Computed values

compound, symmetry, functional, remark, E_f [eV per atom]
Ni4Rh5Zn, "P4/mmm, #123", LDA, doubtful: it includes the strain energy of another functional's geometry, 0.1
Cs2AgRhCl6, Fm-3m, HSE06, -, -1.3
ScMnGe, "Pnma, #62", r2SCAN, doubtful: it includes the strain energy of another functional's geometry, -0.7
ordered Sn0.5Si2.5N4, "F-43m, #216", RPA@r2SCAN, -, -0.8
Al7P6Sb, "Cm, #8", BEEF-vdW, doubtful: it includes the strain energy of another functional's geometry, -0.6
CrPt3As2, Ibam, PET-OMat-S (machine-learned potential), not the ground state, -0.1
BaCa2Zn2CdSn, "R3m, #160", PET-OMAD-S (machine-learned potential), -, -0.3
Hf2CrIr2CuGa2, "P-4m2, #115", PBEsol, -, -0.5